Computed values

## La₅DyAl₂ (space group Amm2)
DFT-PBEsol results
crystal density: 6.63 g/cm^3
density of states at the Fermi level: 1.25 per eV per atom

## Dy₂TiAl₃ (space group R-3m)
DFT (r2SCAN) results
crystal density: 6.05 g/cm^3
decomposition energy ΔEd (compound minus competing phases): -22 meV atom⁻¹
density of states at the Fermi level: 0.32 per eV per atom

## BaPtP (space group P6₃/mmc)
DFT (r2SCAN) results
crystal density: 8.31 g/cm^3
decomposition energy ΔEd (compound minus competing phases): 75 meV atom⁻¹
crystal binding energy relative to isolated atoms: 4.88 eV atom⁻¹
density of states at the Fermi level: 0.64 per eV per atom

## ThAsBr (space group Pmmn)
r²SCAN+rVV10 results
crystal density: 6.46 g/cm^3
decomposition energy ΔEd (compound minus competing phases): 187 meV atom⁻¹
crystal binding energy relative to isolated atoms: 5.21 eV atom⁻¹

## La₃Th (space group P6₃/mmc)
r²SCAN+rVV10 results
crystal density: 7.72 g/cm^3
crystal binding energy relative to isolated atoms: 4.68 eV atom⁻¹
density of states at the Fermi level: 1.766 per eV per atom

## Cs2SnSb2 (space group Ibam)
r²SCAN+rVV10 results
crystal density: 4.49 g/cm^3
decomposition energy ΔEd (compound minus competing phases): -2 meV atom⁻¹
crystal binding energy relative to isolated atoms: 2.65 eV atom⁻¹

## Ca₃N (space group C2/m)
DFT (r2SCAN) results
crystal density: 2.03 g/cm^3
decomposition energy ΔEd (compound minus competing phases): 12 meV atom⁻¹
crystal binding energy relative to isolated atoms: 3.42 eV atom⁻¹
density of states at the Fermi level: 0.50 per eV per atom

## Hg₂NbS₂ (space group Cmc2₁)
r²SCAN+rVV10 results
crystal density: 8.39 g/cm^3
decomposition energy ΔEd (compound minus competing phases): -12 meV atom⁻¹
crystal binding energy relative to isolated atoms: 3.65 eV atom⁻¹
density of states at the Fermi level: 0.39 per eV per atom

## thallium fluoride (TlF) (space group Cmcm)
r²SCAN+rVV10 results
crystal density: 8.53 g/cm^3
decomposition energy ΔEd (compound minus competing phases): 23 meV atom⁻¹
crystal binding energy relative to isolated atoms: 3.49 eV atom⁻¹
measured: TlF (Pbcm): density = 8.36 g/cm³ (293 K), cohesive energy = 582 kJ/mol (heats of formation)

## Y₃B₂ (space group P-6m2)
DFT (r2SCAN) results
crystal density: 4.78 g/cm^3
decomposition energy ΔEd (compound minus competing phases): 59 meV atom⁻¹
crystal binding energy relative to isolated atoms: 5.27 eV atom⁻¹
density of states at the Fermi level: 0.59 per eV per atom

## KBi (space group Cmcm)
r²SCAN+rVV10 results
crystal density: 5.07 g/cm^3
decomposition energy ΔEd (compound minus competing phases): 23 meV atom⁻¹
crystal binding energy relative to isolated atoms: 2.19 eV atom⁻¹
density of states at the Fermi level: 0.33 per eV per atom

## Hg₂Ta₂SeS₃ (space group Pc)
r²SCAN+rVV10 results
crystal density: 8.80 g/cm^3
decomposition energy ΔEd (compound minus competing phases): 10 meV atom⁻¹
crystal binding energy relative to isolated atoms: 4.62 eV atom⁻¹
density of states at the Fermi level: 0.49 per eV per atom

## Mg3Pd4Sb4 (space group P-43m)
DFT-PBEsol results
crystal density: 6.86 g/cm^3
density of states at the Fermi level: 0.51 per eV per atom

## MgInGaTe₄ (space group I-4)
r²SCAN+rVV10 results
crystal density: 5.13 g/cm^3
crystal binding energy relative to isolated atoms: 3.08 eV atom⁻¹

## CaGe₂F₆ (space group P2₁/c)
r²SCAN+rVV10 results
crystal density: 2.82 g/cm^3
crystal binding energy relative to isolated atoms: 4.61 eV atom⁻¹

## BaNb₂O₅ (space group I-4m2)
DFT (r2SCAN) results
crystal density: 6.48 g/cm^3
crystal binding energy relative to isolated atoms: 6.61 eV atom⁻¹
density of states at the Fermi level: 0.207 per eV per atom

## Ca₃LaGa₈ (space group P6/mmm)
DFT (r2SCAN) results
crystal density: 4.88 g/cm^3
decomposition energy ΔEd (compound minus competing phases): 14 meV atom⁻¹
crystal binding energy relative to isolated atoms: 3.38 eV atom⁻¹
density of states at the Fermi level: 0.35 per eV per atom

## silver(II) oxide (AgO) (space group Pm-3m)
DFT (r2SCAN) results
crystal density: 7.81 g/cm^3
crystal binding energy relative to isolated atoms: 2.77 eV atom⁻¹
density of states at the Fermi level: 0.375 per eV per atom
measured: AgO (P21/c): density = 7.483 g/cm³ (298 K)

## α-lead tin fluoride
r²SCAN+rVV10 results
crystal density: 7.12 g/cm^3
crystal binding energy relative to isolated atoms: 4.21 eV atom⁻¹
measured: density = 6.57 g/cm³ (tetragonal, X-ray density)

## MoO₃·H₂O (space group P-1)
r²SCAN+rVV10 results
crystal density: 3.55 g/cm^3
decomposition energy ΔEd (compound minus competing phases): 23 meV atom⁻¹
crystal binding energy relative to isolated atoms: 4.79 eV atom⁻¹
measured: density = 3.4 g/cm³ (triclinic)

## GePH (space group P3m1)
r²SCAN+rVV10 results
crystal density: 3.12 g/cm^3
decomposition energy ΔEd (compound minus competing phases): 85 meV atom⁻¹
crystal binding energy relative to isolated atoms: 3.25 eV atom⁻¹

## CaMg₂GaN₃ (space group Cm)
DFT (r2SCAN) results
crystal density: 3.53 g/cm^3
decomposition energy ΔEd (compound minus competing phases): 105 meV atom⁻¹
crystal binding energy relative to isolated atoms: 4.04 eV atom⁻¹

## SrGa₂I₄ (space group Cmmm)
r²SCAN+rVV10 results
crystal density: 4.44 g/cm^3
decomposition energy ΔEd (compound minus competing phases): 81 meV atom⁻¹
crystal binding energy relative to isolated atoms: 2.95 eV atom⁻¹

## CaBiO₂Cl (space group I4mm)
DFT (r2SCAN) results
crystal density: 5.63 g/cm^3
crystal binding energy relative to isolated atoms: 4.48 eV atom⁻¹

## Ba₂CaCl₆ (space group Immm)
r²SCAN+rVV10 results
crystal density: 3.28 g/cm^3
decomposition energy ΔEd (compound minus competing phases): 45 meV atom⁻¹
crystal binding energy relative to isolated atoms: 4.53 eV atom⁻¹

## Na₃HoCl₆ (space group R-3), without spin polarization
DFT (r2SCAN) results
crystal density: 2.79 g/cm^3

## LiZrRuGe (space group F-43m)
DFT (r2SCAN) results
crystal density: 7.46 g/cm^3
decomposition energy ΔEd (compound minus competing phases): 165 meV atom⁻¹
crystal binding energy relative to isolated atoms: 4.87 eV atom⁻¹
density of states at the Fermi level: 1.11 per eV per atom

## TmPd₄Al (space group I4/mmm)
DFT (r2SCAN) results
crystal density: 10.88 g/cm^3
decomposition energy ΔEd (compound minus competing phases): -13 meV atom⁻¹
density of states at the Fermi level: 0.20 per eV per atom

## K₃HgZn₂Sb₃ (space group Cmcm)
r²SCAN+rVV10 results
crystal density: 4.78 g/cm^3
decomposition energy ΔEd (compound minus competing phases): 3 meV atom⁻¹
crystal binding energy relative to isolated atoms: 2.17 eV atom⁻¹

## Y₂RhHg (space group Fm-3m)
DFT-PBEsol results
crystal density: 9.13 g/cm^3
density of states at the Fermi level: 0.67 per eV per atom

## Sb16O21 (space group P-43m), no spin
DFT (r2SCAN) results
crystal density: 5.13 g/cm^3
crystal binding energy relative to isolated atoms: 4.02 eV atom⁻¹

## wolframite-type magnesium tungstate
DFT (r2SCAN) results
crystal density: 6.89 g/cm^3
decomposition energy ΔEd (compound minus competing phases): -99 meV atom⁻¹
crystal binding energy relative to isolated atoms: 6.16 eV atom⁻¹
measured: density = 6.89 g/cm³